At the r2SCAN meta-GGA level, trigonal intermetallic TaW2 [P-3m1, No. 164] shows a compression modulus of 280 GPa.

At the DFT (PBEsol) level, NaPd3AsP5 [P21/c] shows a magnetization M of 0.00 μB/atom.